crystal; case; method; remark; result
Ge(OH)F₂-GeH₃ + CH3COOOH reaction (aqueous Ge-Ge oxidation, cluster model of Ge); 3 further explicit waters, etchant at 1 mol/L, multistep oxidation; LC-ωPBE-D3(BJ)/SMD//B3LYP-D4; "this method missed its lab check; no saddle was found, so a constrained structure stands in for it"; Gibbs free energy change from the isolated reactants to the first transition state, where the germanium–oxygen bond forms and the germanium–germanium bond breaks, at 25 °C 35.2 kJ mol⁻¹
the aqueous cleavage of the Si-O bond of Si(CH2CH2CF3)(CH3)2-OSiH3 (a cluster model of a silylated oxide or low-k film) by HF; 3 further explicit waters, etchant at 1 mol/L, associative path; ωB97M-V/SMD//B3LYP-D4; "this method missed its lab check; in ωB97M-V/SMD it lies below a neighboring minimum, so is no barrier from that side"; "Gibbs free energy of the first transition state (Si-F bond formation and 2 H transfers) relative to the separated reactants at 25 °C 103.1 kJ mol⁻¹; ΔG(TS2, Si–O cleavage + 2 H transfers) vs. separated reactants at 25 °C 102.1 kJ mol⁻¹"
aqueous reaction SiF₂NH(SiH₂NH) (ring cluster model of silicon nitride) + H₃PO₄ with Si–N cleavage at SiF₂-NH; 3 further explicit waters, etchant at 1 mol/L, associative path; ωB97M-V/SMD//B3LYP-D4; "this method missed its lab check; no saddle was found, so a constrained structure stands in for it"; relative Gibbs energy of TS1 (Si-O formation, 25 °C, separated reactants taken as zero) 34.3 kJ mol⁻¹
aqueous cleavage of the Ga-O bond of [Ga(OH)3-OSi(OH)3]⁻ (a cluster model of a silicate of Ga) by H2O2 (keeping its O-O bond); 3 further explicit waters, etchant at 1 mol/L, a path on which the metal first binds the new group; ωB97M-V/C-PCM//B3LYP-D4; "this method missed its lab check; includes the metal's uptake of water; the metal may hold too few waters; forms with a further bridge, which can be much lower, were left out"; activation free energy ΔG‡ from the isolated reactants to TS1 at 25 °C (H transfer with formation of the Ga-O bond) 36.5 kJ mol⁻¹
the aqueous cleavage of the Si-Ge bond of SiH(GeH3)2-GeH3 (a cluster model of SiGe) by F⁻ with NH4⁺; 3 further explicit waters, etchant at 1 mol/L, its parts already together, associative path; ωB97M-V/C-PCM//B3LYP-D4; "this method missed its lab check; no saddle was found, so a constrained structure stands in for it; in ωB97M-V/SMD it lies below a neighboring minimum, so is no barrier from that side"; relative Gibbs energy of TS1 (Si-F formation, 25 °C, separated reactants taken as zero) 52.9 kJ mol⁻¹
the aqueous cleavage of the Ge-Si bond of Ge(OH)F2-SiH3 (a cluster model of SiGe) by HF; 3 further explicit waters, etchant at 1 mol/L, associative path; LC-ωPBE-D3(BJ)/SMD//B3LYP-D4; "this method missed its lab check; in ωB97M-V/SMD it lies below a neighboring minimum, so is no barrier from that side"; activation free energy ΔG‡ from the isolated reactants to TS1 at 25 °C (H transfer with formation of the Ge-F bond) 24.0 kJ mol⁻¹
the aqueous oxidation of the Si-B bond of SiF3-BH3⁻ (a cluster model of boron-doped silicon) by peracetic acid; 3 further explicit waters, etchant at 1 mol/L, multistep oxidation; PBE0-D3(BJ)/SMD//B3LYP-D4; "this method missed its lab check; in ωB97M-V/SMD it lies below a neighboring minimum, so is no barrier from that side"; Gibbs free energy of the first transition state (Si-O bond formation and 2 H transfers) relative to the separated reactants at 25 °C 90.5 kJ mol⁻¹
Si-O bond breaking in SiF₃-OSi(CH₃)₃ by water attack in aqueous solution, as a cluster model of a silylated oxide or low-k film; 3 further explicit waters, in pure water, associative path; PBE0-D3(BJ)/SMD//B3LYP-D4; "this method missed its lab check; no saddle was found, so a constrained structure stands in for it"; relative Gibbs energy of TS1 (Si-O formation, 25 °C, separated reactants taken as zero) 33.9 kJ mol⁻¹
Si–Si bond of the Si cluster SiH₂(OH)–SiH₃ oxidized by aqueous H₂O₂ in the presence of F⁻; 3 further explicit waters, etchant at 1 mol/L, its parts already together, multistep oxidation; ωB97M-V/SMD//B3LYP-D4; "this method missed its lab check; the vibrations don't confirm a saddle"; activation free energy ΔG‡ from the isolated reactants to TS1 at 25 °C (H transfer with formation of the Si-O bond) 51.2 kJ mol⁻¹
the aqueous oxidation of the Si-Si bond of SiF3-SiH2BH3⁻ (a cluster model of boron-doped silicon) by HO2⁻; 3 further explicit waters, etchant at 1 mol/L, multistep oxidation; LC-ωPBE-D3(BJ)/SMD//B3LYP-D4; "this method missed its lab check; no saddle was found, so a constrained structure stands in for it; continuum solvation is poor at so high a charge"; relative Gibbs energy of TS1 (Si-O formation, 25 °C, separated reactants taken as zero) 30.7 kJ mol⁻¹
aqueous cleavage of the Si-O bond of Si(OH)3-OH by acetic acid; 3 further explicit waters, etchant at 1 mol/L, associative path; ωB97M-V/SMD//B3LYP-D4; "this method missed its lab check; no saddle was found, so a constrained structure stands in for it"; relative Gibbs energy of TS1 (Si-O formation, 25 °C, separated reactants taken as zero) 69.8 kJ mol⁻¹
Ge–N bond cleavage in GeF₃-NHGe(OH)₃ (a cluster model of the oxidized germanium nitride surface) by F⁻ in aqueous solution; 3 further explicit waters, etchant at 1 mol/L, associative path; r²SCAN-D4/SMD//B3LYP-D4; this method missed its lab check; "relative Gibbs energy of TS1 (Ge-F formation, 25 °C, separated reactants taken as zero) 8.4 kJ mol⁻¹; ΔG of the first intermediate (adduct) vs. separated reactants at 25 °C -58.8 kJ mol⁻¹; ΔG_TS2 relative to the free reactants (Ge-O bond forming, T = 25 °C) -41.6 kJ mol⁻¹; ΔG(separated reactants → adduct Int2) at 25 °C -61.1 kJ mol⁻¹; ΔG(separated reactants → TS3) at 25 °C with 3 H transfers in TS3 -50.6 kJ mol⁻¹; Gibbs energy of the third reaction intermediate (adduct) minus the summed Gibbs energies of the individual reactants at 25 °C -110.0 kJ mol⁻¹"